Computed values

## reaction RhCp(CO)2* → Rh(cyclo[CCHCHCHCH])(CO)2* + H* on Rh(111) precovered with 5.1 H per nm², slab cell with a surface area of 1.57 nm²
RPBE//rev-vdW-DF2 results
activation energy from the adsorbed reactant: 1.23 eV
E_a,app (from the gas-phase reactant): -0.09 eV
transition-state energy relative to that on the clean surface, both referenced to the gas phase: 0.16 eV

## bond-breaking step MoOCl₄* → MoOCl₃* + Cl* on oxygen-precovered molybdenum (321), 10.8 O nm⁻², slab cell with a surface area of 1.11 nm²
RPBE//rev-vdW-DF2 results
remark: the layer rearranges into a higher form than its reference, and a lower one may exist; it may split as it lands; the barrier may be too high, as the path starts above the reactants' lowest state
activation energy from the adsorbed reactant: 0.63 eV

## the reaction CO2* → CO* + O* on Ir(111) precovered with 3.9 C per nm², 1.03 nm² cell
optB88-vdW//rev-vdW-DF2 results
remark: the same calculation in rev-vdW-DF2 missed its lab check on clean surfaces' barriers; the search may have missed a lower arrangement of the layer
activation energy from the adsorbed reactant: 1.04 eV
reverse activation energy relative to the separately adsorbed products: 1.16 eV
E_a,app (from the gas-phase reactant): 0.78 eV
transition-state energy relative to that on the clean surface, both referenced to the gas phase: 0.45 eV

## BF₃* dissociation to BF₂* + F* at the (0001) surface of ruthenium
optB88-vdW//rev-vdW-DF2 results
remark: the same calculation in rev-vdW-DF2 missed its lab check
activation energy from the adsorbed reactant: 0.70 eV
E_a,app (from the gas-phase reactant): 0.44 eV

## decomposition of adsorbed Al(CH₃CH(CH₂)CH₃)3Cl to adsorbed Al(CH₃CH(CH₂)CH₃)2Cl and adsorbed CH₃CH(CH₂)CH₃ on IrAl(110) terminated by both Al and Ir
rev-vdW-DF2 results
remark: this method missed its lab check; a bond is so stretched that an adsorbate may be little more than its pieces; the path may not begin at the reactant's pose; DFT didn't follow the whole path
activation energy from the adsorbed reactant: 0.16 eV